Calculated properties

Ni5Ge, (100) film, about 11 Å thick, with Co for the outermost Ni; HISS; mean density of states in a window of roughly ±0.2 eV centred on E_F: 0.211 states/eV per atom; electron spin polarization in an energy window around E_F: 11.37 %; highest spin moment of any atom: 1.927 μB
PtNi2Cu3 intermetallic (space group P3m1), (11-20) slab, 3.9 Å film; PBEsol; mean density of states in a window of roughly ±0.2 eV centred on E_F: 1.169 states/eV per atom; electron spin polarization in an energy window around E_F: -53.48 %; highest spin moment of any atom: 0.776 μB
ruthenium monosulfide (space group P4/nmm), 2D form, 2 layers; r2SCAN+rVV10+SOC; mean density of states in a window of roughly ±0.2 eV centred on E_F: 0.281 states/eV per atom
Hf3RuPd2 (space group P4/mmm); HISS; mean density of states in a window of roughly ±0.2 eV centred on E_F: 0.442 states/eV per atom
ordered InAs0.4Sb0.6 (space group C2/m); HSE12s; mean density of states in a window of roughly ±0.2 eV centred on E_F: 0.460 states/eV per atom
ScNiAl2 intermetallic (space group Cmcm); HSE06; mean density of states in a window of roughly ±0.2 eV centred on E_F: 0.314 states/eV per atom
Sr2In3 intermetallic (space group Fdd2), (100) slab, 8.5 Å film; HSE06; mean density of states in a window of roughly ±0.2 eV centred on E_F: 0.566 states/eV per atom
Y5Ag (space group P4/mmm); MS-PBEl; mean density of states in a window of roughly ±0.2 eV centred on E_F: 1.544 states/eV per atom
Sc4CN(010) slab (space group C2/m), 6.5 Å film; PBEsol; mean density of states in a window of roughly ±0.2 eV centred on E_F: 0.973 states/eV per atom
Ti2CSb (space group R-3m), (11-20) surface, 9.6 Å film; SCAN+rVV10; mean density of states in a window of roughly ±0.2 eV centred on E_F: 0.634 states/eV per atom
MnFe4 (space group Fmmm), (001) surface, 9.9 Å film; LDA; mean density of states in a window of roughly ±0.2 eV centred on E_F: 1.180 states/eV per atom; electron spin polarization in an energy window around E_F: 17.28 %; highest spin moment of any atom: 2.400 μB
Fe4Pd4Ni5 intermetallic (space group I4/m), (100) slab, 9.4 Å film; PBEsol; mean density of states in a window of roughly ±0.2 eV centred on E_F: 0.848 states/eV per atom; electron spin polarization in an energy window around E_F: -63.68 %; highest spin moment of any atom: 3.143 μB
VCr5 intermetallic (space group Cmmm), (010) slab, 18.0 Å film; rev-vdW-DF2; mean density of states in a window of roughly ±0.2 eV centred on E_F: 0.756 states/eV per atom
scandium titanium tin oxide Sc2Ti2Sn2O (space group I4/mmm), (100) slab, 10.3 Å film; PBEsol; mean density of states in a window of roughly ±0.2 eV centred on E_F: 1.063 states/eV per atom
GdGa2 intermetallic (space group P6/mmm), (11-20) slab, 6.3 Å film; HSE06; mean density of states in a window of roughly ±0.2 eV centred on E_F: 0.602 states/eV per atom; electron spin polarization in an energy window around E_F: 20.51 %; highest spin moment of any atom: 7.260 μB
Ta2Rh3 (space group Fdd2); v2-sregTM; mean density of states in a window of roughly ±0.2 eV centred on E_F: 0.677 states/eV per atom